First-principles data

Within rigid-ion Morse (force field), MgZn2O3 [Cmc21] (Cmc21 order with 44% unlike pairs) is found to have an energy difference ΔE with respect to the Cmc21 arrangement having 56% dissimilar-atom pairs of 0.209 meV atom⁻¹.